Relaxed structures from a DFT study of Ge on Ga's site at the As core of the 90° Shockley partial in GaAs (F-43m)

They can include metastable forms and reference structures, such as a clean host or a free molecule. Learned potentials proposed many of the starting structures, and made any amorphous part.

The defect in the dipole's cell (As288Ga287Ge, net moment 1 μB), relaxed in r2SCAN:
576
Lattice="19.6274 -19.6999 0.0151 21.968 19.6999 -0.0305 0 0 16.0337" pbc="T T T"
As 20.44 -16.826 0.027
Ga 22.731 -15.996 0.02
As 15.691 -13.524 0.027
As 22.629 -13.539 0.012
Ga 18.018 -12.704 0.019
As 10.984 -10.253 0.021
As 17.973 -10.247 0.013
Ga 13.317 -9.414 0.005
Ga 20.295 -9.432 0.007
As 20.325 -6.974 0.005
Ga 22.643 -6.152 -0.002
Ga 29.507 -6.203 0.008
Ga 8.595 -6.115 0.021
Ga 15.704 -6.138 0.002
As 36.231 -3.792 -0.008
As 8.505 -3.66 0.021
As 22.762 -3.692 -0.006
As 29.563 -3.746 -0.004
Ga 3.816 -2.868 0.025
Ga 18.189 -2.867 -0.002
As 18.531 -0.423 -0.002
As 35.449 2.832 0.023
As 21.143 2.873 -0.009
Ga 23.474 3.709 -0.013
Ga 37.787 3.725 -0.011
Ga 16.643 3.753 -0.005
As 30.594 6.111 0.023
As 16.711 6.188 0
As 23.581 6.164 -0.006
Ga 19.003 6.995 -0.006
Ga 25.908 6.979 -0.001
Ga 32.923 6.96 0.033
As 19.021 9.442 0
As 25.945 9.439 -0.002
Ga 14.43 10.207 0.017
Ga 21.319 10.264 -0.005
Ga 28.268 10.265 0.01
As 21.282 12.717 -0.003
As 28.246 12.727 -0.004
Ga 16.689 13.466 -0.009
Ga 23.584 13.541 -0.006
As 23.479 15.996 -0.008
Ga 18.854 16.796 -0.011
As 3.471 -0.416 0.097
Ga 1.14 0.416 0.053
Ga 7.913 0.396 0.062
Ga 30.595 3.633 0.082
As 14.404 12.646 0.055
Ga 31.876 -3.022 0.187
Ga 13.889 0.619 0.268
As 32.435 -0.629 0.684
Ga 11.646 0.608 1.303
As 34.709 -0.603 1.764
Ga 12.179 -6.048 1.946
As 12.242 -3.568 1.854
As 28.769 -0.476 1.918
Ga 24.325 0.426 1.923
As 10.972 2.929 1.895
Ga 8.707 7.008 1.944
As 16.974 -16.82 2.027
Ga 19.286 -15.986 2.025
As 19.173 -13.534 2.022
As 26.049 -13.508 1.99
Ga 14.476 -12.736 2.031
Ga 21.481 -12.716 2.014
As 14.468 -10.258 2.016
As 21.441 -10.261 2.009
As 28.307 -10.26 1.985
Ga 30.617 -9.511 1.995
Ga 9.815 -9.389 2.034
Ga 16.805 -9.43 2.019
Ga 23.743 -9.435 2.005
As 30.606 -7.083 1.999
As 16.841 -6.963 2.02
As 23.768 -6.983 2.001
As 9.83 -6.898 2.018
Ga 19.178 -6.151 2.011
Ga 26.073 -6.177 1.994
As 5.029 -3.671 2.036
As 19.304 -3.691 2.013
As 26.162 -3.719 1.986
Ga 35.107 -3.027 2.008
Ga 21.641 -2.857 1.995
Ga 28.467 -2.936 1.995
Ga 14.685 -2.808 1.979
As 21.97 -0.409 1.978
Ga 17.5 0.414 2.028
Ga 39.275 0.425 2.002
As 4.242 2.869 2.009
As 17.718 2.871 2
As 24.642 2.873 1.977
Ga 34.119 3.587 2.032
Ga 20.02 3.702 1.999
Ga 27.017 3.668 1.987
Ga 6.496 3.752 1.965
Ga 13.214 3.819 1.966
As 27.087 6.138 1.994
As 34.102 6.082 2.011
As 13.272 6.237 1.997
As 20.127 6.158 2
Ga 15.575 6.986 2.005
Ga 22.434 6.989 2
Ga 29.428 6.951 2.041
As 15.581 9.421 2.018
As 22.471 9.446 2.002
As 29.461 9.435 2.012
Ga 17.869 10.245 2.007
Ga 24.784 10.272 2.003
As 17.828 12.692 2.01
As 24.761 12.732 2.002
Ga 20.114 13.524 2.001
Ga 27.079 13.569 2.006
As 20.004 15.978 1.997
Ga 22.284 16.814 1.993
As 21.964 19.273 2.002
Ga 32.892 -6.305 2.102
Ga 7.349 -2.793 2.07
As 15.212 -0.399 2.059
Ga 4.663 0.422 2.082
As 31.695 2.767 2.124
As 32.856 -3.875 2.212
As 7.043 -0.34 2.211
Ga 31.02 0.378 2.398
As 11.758 -0.362 3.633
Ga 11.194 -2.75 3.915
As 38.075 -0.431 3.941
Ga 27.645 0.394 3.893
Ga 35.69 0.405 3.934
Ga 9.861 3.798 3.926
As 9.848 6.229 3.94
As 20.435 -16.827 4.029
Ga 22.73 -15.998 4.028
As 15.677 -13.541 4.026
As 22.62 -13.547 4.019
Ga 18.002 -12.717 4.022
Ga 24.912 -12.725 4.009
As 10.981 -10.257 4.032
As 17.972 -10.259 4.017
As 24.865 -10.279 4.006
Ga 27.16 -9.482 3.994
Ga 13.305 -9.382 4.012
Ga 20.292 -9.441 4.012
As 20.326 -6.984 4.009
As 27.155 -7.049 3.998
As 13.325 -6.896 3.986
Ga 29.464 -6.339 4.002
Ga 22.639 -6.155 4.003
Ga 15.682 -6.106 4.022
Ga 8.674 -6.002 4.031
As 29.455 -3.924 3.983
As 36.222 -3.756 4.044
As 22.755 -3.7 3.995
As 15.779 -3.641 4.03
As 8.703 -3.495 4.036
Ga 3.785 -2.878 4.027
Ga 25.068 -2.878 3.986
Ga 18.161 -2.847 4.015
As 3.445 -0.423 4.027
As 25.343 -0.424 3.963
Ga 1.125 0.417 4.014
Ga 14.056 0.397 4.046
Ga 20.871 0.422 4.017
As 28.147 2.823 4.015
As 14.288 2.87 3.955
As 21.158 2.873 3.997
As 35.412 2.854 3.999
As 7.577 2.995 3.994
Ga 16.582 3.686 3.999
Ga 23.49 3.703 3.988
Ga 37.749 3.701 3.993
As 16.681 6.141 4.008
As 23.596 6.164 3.997
Ga 12.139 7.015 3.999
Ga 18.979 6.967 4.004
Ga 25.925 6.988 3.998
Ga 32.933 6.953 4.023
As 12.129 9.441 4.004
As 19.007 9.42 4.008
As 25.97 9.457 4
Ga 14.438 10.195 4.031
Ga 21.305 10.253 4.006
Ga 28.299 10.303 4.011
As 21.268 12.708 4.006
As 28.307 12.786 4.003
Ga 16.681 13.492 4.021
Ga 23.57 13.533 4.002
As 23.456 15.987 3.998
Ga 18.843 16.814 3.994
As 18.523 -0.404 4.072
Ga 30.56 3.618 4.121
As 30.591 6.103 4.065
As 14.419 12.622 4.069
Ga 31.668 -3.051 4.21
Ga 8.079 0.607 4.295
As 31.143 -0.644 4.687
Ga 10.316 0.599 5.331
As 28.856 -0.634 5.744
As 10.945 2.922 5.907
As 16.952 -16.826 6.032
Ga 19.267 -15.999 6.031
As 19.16 -13.543 6.029
As 26.045 -13.508 6.026
Ga 14.506 -12.698 6.028
Ga 21.47 -12.726 6.024
As 21.43 -10.27 6.019
As 28.307 -10.266 5.998
As 14.486 -10.232 6.011
Ga 30.609 -9.487 6.023
Ga 9.815 -9.389 6.035
Ga 16.818 -9.421 6.019
Ga 23.732 -9.448 6.008
As 30.597 -7.06 6.029
As 16.855 -6.963 6.011
As 23.75 -6.998 6.009
As 9.829 -6.9 6.033
Ga 19.188 -6.151 6.012
Ga 26.055 -6.209 6.003
Ga 12.176 -6.049 6.011
As 26.116 -3.761 5.997
As 5.002 -3.7 6.021
As 19.315 -3.696 6.006
As 12.231 -3.564 6.008
Ga 28.415 -3.038 5.968
Ga 21.651 -2.865 6.004
Ga 35.056 -2.922 6.032
Ga 7.308 -2.813 6.019
As 34.746 -0.46 5.978
As 21.984 -0.417 6.011
Ga 24.301 0.435 5.988
Ga 39.237 0.414 5.966
As 4.231 2.873 6.021
As 17.698 2.867 6.008
As 24.62 2.88 6.001
Ga 13.235 3.714 5.969
Ga 20.016 3.689 6
Ga 26.975 3.696 5.993
Ga 34.224 3.687 6.047
Ga 6.498 3.752 6.022
As 20.123 6.149 6.006
As 13.259 6.163 5.988
As 27.076 6.158 6.009
As 34.154 6.152 6.017
Ga 8.71 6.997 5.961
Ga 15.555 6.963 6.014
Ga 22.433 6.977 6.001
Ga 29.416 6.976 6.044
As 15.572 9.405 6.034
As 22.468 9.435 6.006
As 29.456 9.452 6.022
Ga 17.863 10.234 6.012
Ga 24.782 10.257 6.005
As 17.829 12.682 6.018
As 24.751 12.715 6.003
Ga 20.109 13.533 6.008
Ga 27.066 13.547 6
As 20 15.99 6.003
Ga 22.283 16.825 6
As 21.969 19.285 5.983
Ga 32.892 -6.288 6.079
As 32.85 -3.861 6.149
Ga 14.642 -2.778 6.057
As 6.755 -0.404 6.098
Ga 4.475 0.411 6.062
Ga 17.326 0.422 6.069
As 31.895 2.831 6.121
As 14.932 -0.329 6.197
Ga 32.468 0.434 6.408
As 10.203 -0.389 7.639
Ga 10.816 -2.775 7.916
As 25.499 -0.425 7.928
Ga 27.893 0.407 7.878
Ga 9.875 3.77 7.926
As 20.425 -16.829 8.039
Ga 22.719 -16.001 8.035
As 15.68 -13.533 8.034
As 22.622 -13.545 8.027
Ga 18.002 -12.709 8.034
Ga 24.905 -12.687 8.017
As 10.982 -10.251 8.042
As 17.97 -10.25 8.028
As 24.872 -10.246 8.015
Ga 27.175 -9.452 8.002
Ga 13.315 -9.412 8.018
Ga 20.291 -9.435 8.024
As 20.323 -6.976 8.022
As 27.183 -7.01 8.01
As 13.356 -6.941 7.993
Ga 22.64 -6.154 8.016
Ga 29.483 -6.229 8.027
Ga 8.596 -6.116 8.039
Ga 15.705 -6.137 8.018
As 29.516 -3.787 8.011
As 36.204 -3.761 8.025
As 8.506 -3.66 8.039
As 15.832 -3.682 8.012
As 22.76 -3.694 8.012
Ga 3.811 -2.866 8.037
Ga 18.191 -2.867 8.015
Ga 25.08 -2.868 8.001
As 18.534 -0.423 8.014
As 38.197 -0.432 7.996
Ga 1.113 0.412 8.048
Ga 20.854 0.422 7.996
Ga 35.872 0.357 7.995
As 28.185 2.85 7.971
As 35.437 2.818 8.037
As 7.631 2.876 8.001
As 21.144 2.872 8.009
As 14.363 3.001 8.006
Ga 23.475 3.707 8.005
Ga 37.744 3.708 8.018
Ga 16.644 3.753 8.013
As 30.599 6.106 8.04
As 9.843 6.203 7.96
As 16.711 6.188 8.018
As 23.582 6.162 8.011
Ga 12.14 6.981 7.989
Ga 19.003 6.996 8.011
Ga 25.91 6.976 8.014
Ga 32.934 6.961 8.016
As 12.133 9.412 7.998
As 19.021 9.443 8.016
As 25.946 9.437 8.015
Ga 14.427 10.215 8.037
Ga 21.318 10.267 8.01
Ga 28.27 10.264 8.026
As 21.279 12.721 8.009
As 28.246 12.727 8.014
Ga 16.673 13.495 8.014
Ga 23.581 13.544 8.007
As 23.474 15.998 8.002
Ga 18.834 16.807 8.008
As 3.454 -0.416 8.101
Ga 7.913 0.396 8.078
Ga 30.583 3.619 8.076
As 14.397 12.654 8.077
Ga 31.801 -3.014 8.179
Ga 13.889 0.619 8.285
As 32.289 -0.659 8.581
Ga 11.646 0.609 9.32
As 12.242 -3.569 9.871
As 34.665 -0.514 9.918
Ga 24.327 0.423 9.942
As 10.972 2.93 9.912
As 16.968 -16.825 10.044
Ga 19.279 -15.99 10.046
As 19.172 -13.537 10.033
As 26.048 -13.508 10.006
Ga 14.475 -12.74 10.034
Ga 21.479 -12.718 10.03
As 14.468 -10.26 10.029
As 21.439 -10.263 10.025
As 28.308 -10.259 10.001
Ga 30.618 -9.504 10.013
Ga 9.816 -9.391 10.049
Ga 16.805 -9.43 10.033
Ga 23.741 -9.437 10.023
As 30.609 -7.077 10.016
As 16.841 -6.963 10.037
As 23.763 -6.986 10.02
As 9.83 -6.9 10.039
Ga 19.178 -6.151 10.028
Ga 26.068 -6.181 10.013
Ga 12.179 -6.049 9.963
As 5.026 -3.669 10.049
As 19.305 -3.691 10.031
As 26.154 -3.725 10.009
Ga 21.642 -2.858 10.014
Ga 28.456 -2.941 10.013
Ga 35.1 -2.919 10.039
Ga 14.686 -2.808 9.996
As 28.747 -0.481 9.959
As 21.97 -0.41 9.997
Ga 17.501 0.413 10.044
Ga 39.283 0.417 10.008
As 4.24 2.869 10.021
As 17.718 2.87 10.017
As 24.641 2.871 9.999
Ga 34.132 3.57 10.025
Ga 20.021 3.701 10.016
Ga 27.014 3.666 10.003
Ga 6.495 3.751 9.979
Ga 13.214 3.82 9.983
As 27.087 6.137 10.012
As 34.104 6.071 10.012
As 13.272 6.239 10.014
As 20.127 6.157 10.016
Ga 8.707 7.01 9.96
Ga 15.575 6.989 10.022
Ga 22.434 6.989 10.015
Ga 29.429 6.95 10.043
As 15.58 9.425 10.035
As 22.471 9.447 10.016
As 29.461 9.435 10.03
Ga 17.867 10.249 10.02
Ga 24.784 10.274 10.017
As 17.827 12.697 10.019
As 24.76 12.733 10.015
Ga 20.113 13.528 10.014
Ga 27.077 13.571 10.021
As 20.003 15.979 10.005
Ga 22.283 16.814 10.004
As 21.971 19.273 10.011
Ga 32.887 -6.263 10.117
Ga 7.347 -2.792 10.085
As 15.212 -0.399 10.075
Ga 4.655 0.421 10.088
As 31.704 2.747 10.119
As 32.857 -3.832 10.203
As 7.037 -0.339 10.223
Ga 31.017 0.356 10.371
As 11.757 -0.362 11.65
Ga 11.193 -2.75 11.932
Ga 27.633 0.396 11.92
Ga 35.828 0.375 11.908
Ga 9.86 3.8 11.942
As 20.442 -16.827 12.044
Ga 22.735 -15.997 12.043
As 15.693 -13.532 12.033
As 22.622 -13.546 12.034
Ga 18.018 -12.71 12.036
Ga 24.914 -12.724 12.025
As 17.976 -10.254 12.033
As 24.867 -10.277 12.023
Ga 27.163 -9.479 12.01
Ga 13.307 -9.387 12.023
Ga 20.296 -9.438 12.03
As 20.327 -6.982 12.027
As 27.159 -7.045 12.016
As 13.324 -6.899 12.003
Ga 29.468 -6.331 12.017
Ga 22.64 -6.155 12.022
Ga 15.681 -6.108 12.039
Ga 8.673 -6.001 12.047
As 29.464 -3.916 12.001
As 36.239 -3.753 12.033
As 22.755 -3.699 12.017
As 15.778 -3.643 12.047
Ga 3.786 -2.878 12.041
Ga 25.069 -2.879 12.01
Ga 18.16 -2.848 12.032
As 3.453 -0.423 12.042
As 25.335 -0.425 11.989
As 38.19 -0.429 12.009
Ga 1.137 0.417 12.024
Ga 20.869 0.422 12.033
As 28.153 2.823 12.036
As 14.287 2.87 11.971
As 21.156 2.873 12.015
As 35.437 2.851 12.025
As 7.576 2.996 12.009
Ga 16.581 3.686 12.015
Ga 23.488 3.704 12.006
Ga 37.783 3.718 12.025
As 16.681 6.141 12.023
As 9.849 6.232 11.957
As 23.595 6.166 12.013
Ga 32.927 6.94 12.001
Ga 12.139 7.018 12.016
Ga 18.979 6.966 12.018
Ga 25.923 6.991 12.012
As 12.131 9.445 12.02
As 19.009 9.419 12.02
As 25.968 9.46 12.016
Ga 14.438 10.207 12.045
Ga 21.306 10.253 12.02
Ga 28.296 10.305 12.025
As 21.27 12.708 12.018
As 28.306 12.787 12.019
Ga 16.687 13.498 12.03
Ga 23.571 13.533 12.017
As 23.457 15.986 12.01
Ga 18.866 16.813 12.015
As 10.985 -10.267 12.053
As 8.701 -3.494 12.052
As 18.521 -0.405 12.088
Ga 14.056 0.396 12.062
Ga 30.57 3.619 12.092
As 30.589 6.1 12.079
As 14.42 12.638 12.077
Ga 31.681 -3.041 12.215
Ga 8.075 0.607 12.309
As 31.167 -0.63 12.725
Ga 10.313 0.599 13.345
As 28.868 -0.622 13.762
As 34.829 -0.481 13.94
As 10.943 2.922 13.923
As 19.171 -13.537 14.046
As 26.047 -13.506 14.043
Ga 14.547 -12.704 14.043
Ga 21.48 -12.72 14.041
As 21.436 -10.265 14.036
As 28.311 -10.26 14.015
As 14.481 -10.238 14.028
Ga 30.612 -9.481 14.04
Ga 9.813 -9.391 14.05
Ga 16.82 -9.426 14.036
Ga 23.738 -9.443 14.026
As 30.606 -7.051 14.044
As 16.852 -6.967 14.028
As 23.757 -6.993 14.027
As 9.828 -6.902 14.049
Ga 19.187 -6.153 14.03
Ga 26.063 -6.202 14.021
Ga 12.175 -6.051 14.027
As 26.132 -3.756 14.018
As 5.001 -3.699 14.038
As 19.312 -3.698 14.024
As 12.229 -3.565 14.024
Ga 28.433 -3.025 13.985
Ga 35.094 -2.951 14.029
Ga 21.647 -2.865 14.022
Ga 7.307 -2.812 14.035
As 21.977 -0.417 14.03
Ga 24.292 0.438 14.008
Ga 39.327 0.417 13.997
As 4.235 2.875 14.037
As 17.697 2.866 14.024
As 24.622 2.883 14.018
Ga 13.234 3.713 13.985
Ga 20.014 3.69 14.016
Ga 26.978 3.702 14.007
Ga 6.501 3.754 14.039
As 20.122 6.15 14.022
As 13.259 6.163 14.004
As 27.074 6.162 14.025
As 34.16 6.163 14.038
Ga 8.712 7.001 13.978
Ga 15.555 6.963 14.028
Ga 22.432 6.978 14.017
As 15.573 9.406 14.045
As 22.467 9.436 14.022
As 29.454 9.453 14.037
Ga 17.867 10.228 14.025
Ga 24.781 10.259 14.021
As 17.837 12.674 14.023
As 24.75 12.717 14.019
Ga 20.119 13.525 14.026
Ga 27.065 13.548 14.017
As 20.017 15.981 14.021
Ga 22.298 16.82 14.021
As 22.031 19.284 14.02
As 16.983 -16.827 14.053
Ga 19.292 -15.991 14.051
Ga 32.901 -6.283 14.094
Ga 14.641 -2.78 14.073
As 6.756 -0.403 14.115
Ga 4.476 0.412 14.081
Ga 17.324 0.421 14.085
As 31.934 2.804 14.14
Ge 34.253 3.691 14.054
Ga 29.412 6.979 14.057
As 32.872 -3.848 14.159
As 14.931 -0.33 14.213
Ga 32.593 0.396 14.421
As 10.202 -0.389 15.655
Ga 10.816 -2.775 15.932
As 25.496 -0.42 15.942
Ga 27.888 0.411 15.886
Ga 35.936 0.355 15.912
Ga 9.875 3.769 15.943
Ga 24.912 -12.68 16.035
As 24.881 -10.236 16.032
Ga 27.186 -9.439 16.019
As 27.203 -6.991 16.027
As 13.355 -6.943 16.01
As 15.83 -3.683 16.028
Ga 25.082 -2.864 16.015
As 38.244 -0.433 16.007
Ga 20.85 0.424 16.014
As 7.631 2.877 16.019
As 28.196 2.853 15.98
As 14.362 3 16.022
As 9.843 6.203 15.977
Ga 12.14 6.979 16.005
As 12.134 9.41 16.014
